Compound & Case & Functional & Remark & Result \\
\hline
bilayer of BiTeBr (Te-Bi-Br from the bottom) on BiTeBr (Br-Bi-Te from the bottom) in AcB CbA stacking & stacking order: bottom → top, anions: uppercase & HSE06 on r2SCAN+rVV10 geometries & not checked against measurements & E$_{v}$(Γ) vs. top-surface vacuum level -6.628 eV; VBM weight on layer 1 from the bottom 50 %; VBM weight on layer 2 from the bottom 50 %; CBM energy at the Γ point referenced to the top-surface vacuum level -4.797 eV; fraction of the CBM probability density in layer 1 from the bottom 50 %; fraction of the CBM probability density in layer 2 from the bottom 50 % \\
1L-SnTe in the SnS-type phase & under +2% uniaxial strain along the zigzag direction, armchair lattice constant fixed, relaxed from a polar initial structure & r2SCAN+rVV10 & not checked against measurements & valence band edge with respect to the vacuum above, at 0.80 of the distance from Γ to X -4.418 eV; conduction band minimum relative to the vacuum above (at 0.80 of the way from Γ to X) -3.420 eV \\
a bilayer of α-In2Se3-type In2Te3 (fourfold side up) on α-In2Se3-type In2Te3 (fourfold side down) in AbBcA CaBbC stacking & sites lettered from the bottom, anions in capitals & optB86b-vdW & not checked against measurements; a layer's own planes slip at some shifts, so it may keep its form only by symmetry & absolute VBM position (referenced to the vacuum above) -4.690 eV; E$_{CBM}$ − E$_{vac}$ (top side) -4.319 eV \\
P-stacked heterobilayer of GaSe-structured InS over SnSe$_{2}$ with the AbC BccB stacking sequence & site order bottom to top, uppercase = anion, coherently strained layers & DFT-LDA & not checked against measurements & absolute VBM position (referenced to the vacuum above) -6.155 eV; E$_{CBM}$ − E$_{vac}$ (top side) -5.473 eV \\
a CuInP2S6-type monolayer of CuInP2Se6 & at -4% biaxial strain, relaxed from a polar start, dipole pointing down & DFT-LDA & not checked against measurements; it has no polar well & absolute VBM position (referenced to the vacuum above) -4.911 eV; E$_{CBM}$ − E$_{vac}$ (top side) -4.175 eV \\
an NbOI2-type monolayer of NbOClBr (Cl above, Br below) & relaxed from a polar start & r2SCAN+rVV10 & not checked against measurements & valence band maximum relative to the vacuum above (at X) -6.349 eV; Y-valley conduction band edge E$_{c}$ relative to the vacuum level on the upper side -5.256 eV \\
bilayer of GaSe-type Ga2SSe (Se-Ga-Ga-S from the bottom) on GaS in AbbA BaaB stacking & site order bottom to top, uppercase = anion, coherently strained layers & r2SCAN+rVV10 & not checked against measurements & VBM energy at 0.17 of the way from Γ to K, with the vacuum level above the slab set to zero -6.230 eV; VBM weight on layer 1 from the bottom 38 %; VBM weight on layer 2 from the bottom 62 %; E$_{CBM}$ at M w.r.t. the vacuum above the top surface -4.017 eV; fraction of the CBM probability density in layer 1 from the bottom 86 %; fraction of the CBM probability density in layer 2 from the bottom 14 % \\
a parallel bilayer of MgCl2 on GaS in AbbA BcA stacking & sites lettered from the bottom, anions in capitals, strained to a common lattice & rev-vdW-DF2 with spin-orbit coupling & not checked against measurements & VBM energy at 0.25 of the way from Γ to K, with the vacuum level above the slab set to zero -6.291 eV; VBM weight on layer 1 from the bottom 97 %; VBM weight on layer 2 from the bottom 3 %; CBM energy at the Γ point referenced to the top-surface vacuum level -3.900 eV; fraction of the CBM probability density in layer 1 from the bottom 98 %; fraction of the CBM probability density in layer 2 from the bottom 2 % \\
Janus MoSSe homobilayer with atomic sequence S-Mo-Se-Se-Mo-S and stacking sequence AbA BcB from bottom to top & layers pressed together at 2 GPa, registry given from bottom to top, anions as capital letters & optB86b-vdW & not checked against measurements & absolute VBM position (referenced to the vacuum above) -5.958 eV; E$_{CBM}$ − E$_{vac}$ (top side) -4.768 eV \\
4-layer GaSe in the AbbA-BaaB-AccA-CaaC stacking order & stacking order: bottom → top, anions: uppercase & DFT-LDA & not checked against measurements & absolute VBM position (referenced to the vacuum above) -5.357 eV; E$_{CBM}$ − E$_{vac}$ (top side) -4.149 eV \\
bilayer of GaSe-type In2SSe (S-In-In-Se from the bottom) in AbbA CaaC stacking & stacking order: bottom → top, anions: uppercase & r2SCAN+rVV10 & not checked against measurements & VBM energy at 0.19 of the way from Γ to K, with the vacuum level above the slab set to zero -6.005 eV; VBM weight on layer 1 from the bottom 58 %; VBM weight on layer 2 from the bottom 42 %; CBM energy at the Γ point referenced to the top-surface vacuum level -4.353 eV; fraction of the CBM probability density in layer 1 from the bottom 38 %; fraction of the CBM probability density in layer 2 from the bottom 62 % \\
antiparallel AbC AccA stacking of a GaSe-prototype AlS layer on a PtS$_{2}$ layer & site order bottom to top, uppercase = anion, coherently strained layers & r2SCAN+rVV10 & not checked against measurements & VBM energy at 0.27 of the way from Γ to K, with the vacuum level above the slab set to zero -6.135 eV; VBM weight on layer 1 from the bottom 57 %; VBM weight on layer 2 from the bottom 43 %; E$_{CBM}$ − E$_{vac}$(top) at 0.46 of the way from Γ to M -4.422 eV; fraction of the CBM probability density in layer 1 from the bottom 98 %; fraction of the CBM probability density in layer 2 from the bottom 2 % \\
AA-stacked bilayer 1T-CdCl$_{2}$ & stacking order: bottom → top, anions: uppercase & rev-vdW-DF2 with spin-orbit coupling & not checked against measurements & E$_{v}$(Γ) vs. top-surface vacuum level -8.072 eV; VBM weight on layer 1 from the bottom 50 %; VBM weight on layer 2 from the bottom 50 %; CBM energy at the Γ point referenced to the top-surface vacuum level -4.473 eV; fraction of the CBM probability density in layer 1 from the bottom 50 %; fraction of the CBM probability density in layer 2 from the bottom 50 % \\
parallel-stacked CdCl$_{2}$ (top)/HfSe$_{2}$ (bottom) bilayer in the AbC BcA configuration & site order bottom to top, uppercase = anion, coherently strained layers & r2SCAN+rVV10 & not checked against measurements & E$_{v}$(Γ) vs. top-surface vacuum level -5.929 eV; VBM weight on layer 1 from the bottom 100 %; VBM weight on layer 2 from the bottom 0.00 %; E$_{CBM}$ at M w.r.t. the vacuum above the top surface -4.926 eV; fraction of the CBM probability density in layer 1 from the bottom 100 %; fraction of the CBM probability density in layer 2 from the bottom 0.00 % \\
SnSSe stacked AbC BaC on a SnS$_{2}$ layer, its Se side down and S side up (Se-Sn-S) & site order bottom to top, uppercase = anion, coherently strained layers & optB86b-vdW & not checked against measurements & absolute VBM position (referenced to the vacuum above) -6.333 eV; E$_{CBM}$ − E$_{vac}$ (top side) -5.735 eV \\
a bilayer of PtSSe (Se-Pt-S from the bottom) on PtSe2 in AbC AbC stacking & sites lettered from the bottom, anions in capitals, strained to a common lattice & rev-vdW-DF2 with spin-orbit coupling & not checked against measurements & VBM energy at 0.21 of the way from Γ to K, with the vacuum level above the slab set to zero -5.854 eV; VBM weight on layer 1 from the bottom 61 %; VBM weight on layer 2 from the bottom 39 %; E$_{CBM}$ − E$_{vac}$(top) at 0.52 of the way from Γ to M -5.402 eV; fraction of the CBM probability density in layer 1 from the bottom 55 %; fraction of the CBM probability density in layer 2 from the bottom 45 % \\